First-principles data

B2GP-PLYP-D3(BJ)//ωB97X-D3(BJ) gives the gas-phase dissociative electron attachment e⁻ + Ru(dmae)2 → Ru(dmae)⁻ + dmae (dmae: 2-dimethylaminoethoxo) (remark: not checked against measurements; a ground state's spin is unsure) a thermochemical threshold E_th(0 K) of 4.88 eV. DD-PBE0 on HSE06 geometries predicts that a native oxygen interstitial (Oᵢ) in quartz (O₂Si) [P3₂21] (charge -1, spin 1/2, about C1 symmetry) has a total spin population on the O atoms of 1.04 electrons and a total spin population on the Si atoms of -0.04 electrons. r²SCAN+rVV10 predicts that N-doped 180° (010) domain wall (N on the O site) in the polar orthorhombic Pca2_1 phase of Hf₀.₅Zr₀.₅O₂ (with the tetragonal pattern reversed and the polar layers in register, which is locally Pbca, cations ordered in planes that alternate along c, at +1% biaxial strain across the polar axis, charge -1, defect at (0.25, 0.25, 0.25) of the non-polar parent's cell, 4-fold O site, one defect per 53 Å² of wall, wall moving with oxygen crossing the cation plane) (remark: not checked against measurements; uncorrected for its images' field, which can attract the wall) has an easier-direction activation barrier for a domain-wall step across the defect of 0.791 eV, a domain-wall step barrier through the defect, harder direction of 0.801 eV, an overall energy barrier for the domain wall to pass the defect, easier direction of 0.859 eV and an overall activation energy for the domain wall to cross the defect, harder direction of 0.877 eV. binary-encounter-Bethe (BEB) theory on Hartree-Fock orbitals with an ωB97M-V threshold gives gaseous AlH2(NMe2) (name: (dimethylamido)dihydridoaluminium) (remark: not checked against measurements) a total ionisation cross section σ_ion for 70 eV electrons of 11.6 Å², a total ionisation cross section σ_ion for 100 eV electrons of 11.1 Å², a total ionisation cross section σ_ion for 200 eV electrons of 8.62 Å², a total ionisation cross section σ_ion for 500 eV electrons of 4.97 Å² and a total ionisation cross section σ_ion for 1000 eV electrons of 2.99 Å². transition-state theory on ωB97M-V//PBE0-D3(BJ) gives the gas-phase reaction SnMe(NMe2)3 → SnHMe(NMe2)2 + MeN=CH2 (remark: not checked against measurements) a log10[k∞(200 °C)/s⁻¹] of -13.7, a log10[k∞(300 °C)/s⁻¹] of -9.0 and a log10[k∞(400 °C)/s⁻¹] of -5.6. r²SCAN+rVV10//rev-vdW-DF2 predicts that CH₂OH* → CH₂* + OH* on Ni(111) (remark: the same calculation in rev-vdW-DF2 missed its lab check) has an activation energy (E_a) relative to the adsorbed reactant state of 0.69 eV. transition-state theory on r²SCAN+rVV10 (no better than guessing on published processes) gives the initial uptake of tricarbonyl(trimethylenemethane)ruthenium after the inhibitor aniline (100 Pa; a layer with a one-molecule gap in each cell wherever it stays) on bare TiN(100) versus amorphous Si3N4 with 4.3 NH2 and 4.3 NH per nm² (precursor at 10 Pa) (remark: this method missed its lab check on sticking probabilities; first steps on ideal surfaces, not a film's selectivity; one patch of a glass that a learned potential made; the limits are for a further step that takes 1 s or no time; the slab has a lower form; this approach missed its lab check on selectivity; uptake on TiN(100) is rough) a lower limit of lg(r_TiN(100)/r_Si₃N₄) at 150 °C of -9.2, a lower limit of lg(r_TiN(100)/r_Si₃N₄) at 250 °C of -9.9, a lower limit of lg(r_TiN(100)/r_Si₃N₄) at 350 °C of -10.4, an upper-bound log10 uptake-rate ratio TiN(100)/Si₃N₄ at 150 °C of 4.9, an upper-bound log10 uptake-rate ratio TiN(100)/Si₃N₄ at 250 °C of 5.3 and an upper-bound log10 uptake-rate ratio TiN(100)/Si₃N₄ at 350 °C of 4.1. HSE06 on r²SCAN+rVV10 geometries predicts that a free-standing (110) slab of monoclinic (P21/c) HfO₂ with 6 cation layers (bare) (remark: not checked against measurements; the k-mesh can miss a band edge) has an average ionization potential of the two surfaces of 6.79 eV, an average electron affinity (EA) of the top and bottom surfaces of 1.59 eV and a computed band gap (counting any surface states) of 5.20 eV. CCSD(T)//ωB97X-D3(BJ) predicts that the gas-phase dissociation B(NMe3) → B + NMe3 (remark: not checked against measurements) has a bond dissociation energy at 0 K of 0.91 eV. optB88-vdW//rev-vdW-DF2 gives H loss from HN(CH₃)₂* to give N(CH₃)₂* and H* on the Si-terminated (210) facet of TiSi (axis convention b < c < a) (remark: the same calculation in rev-vdW-DF2 missed its lab check) an activation energy (E_a) relative to the adsorbed reactant state of 1.14 eV and an apparent activation barrier, referenced to the gas-phase reactant of -0.33 eV. RPBE//rev-vdW-DF2 predicts that Al(C₂H₅)₂F(a) → Al(C₂H₅)₂(a) + F(a) on CoAl(110)-Al/Co (remark: this method puts whole depositions too far uphill) has a Δ_rE for separately adsorbed species of 0.60 eV. r²SCAN predicts that Au₂Y [I4/mmm] (remark: not checked against measurements) has a ρλ along the a axis at constant λ of 17.2 ×10⁻¹⁶ Ω m², a ρλ along the c axis at constant λ of 13.8 ×10⁻¹⁶ Ω m² and a direction-averaged ρ₀λ product (constant mean free path approximation) of 15.9 ×10⁻¹⁶ Ω m². r²SCAN+rVV10 gives a surface Zn atom (bonded to 3 O, and to Cl of the adsorbate; 1.7 Å below the adsorbate-free surface's top heavy atom) beside reacted SiCl4 (split into Cl3Si (on O and Zn) and Cl (on Ga)) on InGaZnO₄ (amorphous, bare surface) (coverage 0.86 per nm²) (remark: one small patch, and a learned potential made the glass; other products may be lower) a min. Zn-O bond distance of 1.88 Å, a longest Zn-O bond distance of 1.98 Å and an interatomic distance of the Zn-Cl bond (substrate to adsorbate) of 2.44 Å. B3LYP-D4/C-PCM gives transition state 2 of the aqueous Si(OH)F₂-NHSiH₃ + HF reaction (Si-N cleavage, silicon nitride cluster model) (3 further explicit waters, etchant at 1 mol/L, associative path; at this point: H transfer) an interatomic distance r(Si-N) for the bond to the departing group of 1.796 Å and an abs(ν_imag) of 956 cm^-1. r²SCAN+rVV10//rev-vdW-DF2 predicts that CH₃CCC(CH₃)O(a) → CH₃CCCCH₃(a) + O(a) on the Al-terminated (100) face of RuAl (remark: the same calculation in rev-vdW-DF2 missed its lab check) has an activation energy (E_a) relative to the adsorbed reactant state of 0.95 eV and an apparent activation barrier, referenced to the gas-phase reactant of -1.97 eV. LDA predicts that anatase-phase TiO₂ in which 2 Al and 2 Ta replace Ti atoms in a cell of 8 formula units (lowest arrangement found, stress-free, space group C222, the ideal anatase cell's axes a ≤ b) (remark: the same calculation in r2SCAN+rVV10 missed its lab check) has a wavenumber of the soft transverse optical phonon polarised along a of 229 cm^-1, a frequency of the b-polarised soft phonon of 229 cm^-1, a soft TO mode frequency for E ∥ c of 373 cm^-1, a relative contribution of the soft mode to the lattice dielectric constant along a of 0.26, a proportion of the ionic dielectric response along b arising from the soft phonon of 0.26 and a soft-mode fraction of the ionic dielectric constant along c of 0.44. r²SCAN gives an In atom (bonded to 5 O; to 6 O without the defect; 2.62 Å from the defect) at an O vacancy (charge +2; the missing O was bonded to 2 In and 2 Zn; nearest metals Zn at 2.3 Å, In at 2.6 Å, Zn at 2.8 Å, In at 2.8 Å and Ga at 3.1 Å) in In-Ga-Zn oxide (amorphous, 5:1:3 metal atomic ratio) (remark: such values missed their lab check, which had only other elements; a learned potential made the glass; includes a lasting rearrangement of the glass) a QCC C_Q for In-115 of 205 MHz and a quadrupole asymmetry parameter η of 0.39. r²SCAN predicts that an In atom (bonded to 6 O; 3.31 Å from the defect) at an O vacancy holding one H (charge +1; as H on metal; the missing O was bonded to 2 In and 1 Zn; nearest metals Zn at 1.8 Å, In at 2.0 Å, In at 2.3 Å, In at 3.3 Å and Zn at 3.5 Å) in amorphous In-Ga-Zn oxide (In:Ga:Zn = 2:1:3) (remark: not checked against measurements; a learned potential made the glass; without the cell's charged background, about 0.2 eV higher per unit of positive charge; with the core hole its sign may differ) has a ΔE_B(In 1s, initial state) with respect to the pristine-film In average of 0.01 eV and an In 1s BE shift (initial state only, same atom, defective minus pristine) of -0.01 eV. GGA-PBEsol predicts that strontium and molybdenum co-doped ZrO₂, monoclinic P21/c polymorph, 6.25% and 6.25% of cation sites respectively (stress-free, one quasi-random Zr28Sr2Mo2O64 cell) (remark: not checked against measurements) has a minimum pseudocubic lattice parameter of 5.149 Å, a b_pc (a_pc ≤ b_pc ≤ c_pc) of 5.236 Å and a longest pseudocubic lattice parameter of 5.305 Å. ωB97M-V//ωB97X-D3(BJ) gives the gas-phase fragmentation reaction [Y(SH)₃]⁺ → [SH]⁺ + Y(SH)₂ (remark: not checked against measurements) a D(0 K) of 5.71 eV. r²SCAN-D4//ωB97X-D3(BJ) gives the gas-phase dissociation InCl2(Me-amd) → InCl2 + Me-amd (Me-amd: N,N'-dimethylacetamidinato) (remark: not checked against measurements) a bond dissociation energy at 0 K of 3.26 eV. ωB97M-V//ωB97X-D3(BJ) predicts that the gas-phase reaction Mo(cyclo[CH2CHCHCHCHCHCH])(CO)2 + C6H5OH → MoH(cyclo[CH2CHCHCHCHCHCH])(OC6H5)(CO)2 (second reactant: a molecular model of a phenolic hydroxyl; surface modeled: an oxidised carbon mask, or a resist) (remark: not checked against measurements) has an enthalpy of activation at 298 K (singlet pathway, from separated reactants) of 2.7 kJ/mol. HSE06 on r²SCAN geometries gives Fe_Ga substitutional defect at a 90° Shockley partial with As core in AsGa [F4̄3m] (Burgers vector 1/6⟨112⟩, line along ⟨110⟩, glide plane (111), core structure: glide set, with the double-period reconstruction, one defect per 16.0 Å of line) (remark: not checked against measurements) a stable q (core site, E_F − E_V = E_g/2) of -1 e, a stable q (bulk site, E_F − E_V = E_g/2) of -1 e and an ε(0/-1) − E_VBM in the bulk of 0.36 eV. LAK on r²SCAN geometries gives an H atom (of a hydroxyl; nearest O at 1.048 and 1.45 Å; its O has Ga at 1.89 Å (which has 4 O), Ga at 1.89 Å (4 O)) at interstitial H (charge +1; as a hydroxyl; nearest metals Ga at 2.2 Å, Ga at 2.3 Å, Ga at 2.6 Å, Ga at 2.8 Å and Ga at 3.4 Å) in amorphous Ga-Zn oxide (Ga:Zn = 2:1) (remark: such values missed their lab check, which had only other elements; a learned potential made the glass) a ²H quadrupole coupling constant C_Q of 0.102 MHz and a quadrupole asymmetry parameter η of 0.29.